Calculated properties

1. a-Al$_{2}$O$_{3}$ (7.2 OH/nm²), reaction [C2H3O2]* + Mo(cht)(CO)3 → [C2H3O2]Mo(cht)(CO)2* + CO (Mo(cht)(CO)3 = tricarbonyl(cycloheptatriene)molybdenum) at a full inhibitor layer of acetic acid (bound by AcOH + OH* → C2H3O2* + H2O; 5.4 per nm²), 1.11 nm² surface unit cell: r2SCAN+rVV10 (remark: an unconfirmed saddle; one patch of a glass that a learned potential made; the reference layer relaxed to a lower form; the slab has a lower form) reacting Mo-O distance at the transition state 2.34 Å, reacting Mo-C distance at the transition state 2.56 Å
2. a-SiO$_{2}$ (4.1 OH/nm²), reaction [C2H3O2]* + MoO2Br2 → Br* + [C2H3O2]MoO2Br at a full inhibitor layer of acetic acid (bound by AcOH + OH* → C2H3O2* + H2O; 3.4 per nm²), less one molecule per cell,, 1.45 nm² surface unit cell: r2SCAN+rVV10 (remark: one patch of a glass that a learned potential made; the slab has a lower form) reacting Mo-O distance at the transition state 3.40 Å, reacting Br-Si distance at the transition state 2.38 Å, reacting Mo-Br distance at the transition state 2.95 Å, reacting O-Si distance at the transition state 2.13 Å